First-principles data

r2SCAN on HSE06 geometries run on h-BN, V_{N}–V_{B} complex, at the measured lattice, charge -1, spin 1/2, about C2v symmetry, nucleus: B with 3 N at 1.39 to 1.47 Å, 1.39 Å from the atom with the most spin, mean of 2 alike finished: CQ(¹¹B) = 3.64 MHz, Voronoi spin population of the atom = -0.005 electrons